First-principles data

compound & space group & system & theory & work function [eV] \\
\hline
hexagonal NiFe & #187 & (11-20) facet, thickness t = 6.2 Å & DFT (r2SCAN) & 4.1 \\
cubic Nb3W & #225 & (110) facet, thickness t = 4.6 Å & DFT (PBE) & 4.4 \\
tetragonal WMoN & #119 & (100) facet, thickness t = 8.5 Å & DFT (PBEsol) & 4.1 \\
MnP-type PdSi & - & (001) facet, thickness t = 15.4 Å & DFT (PBE) & 4.6 \\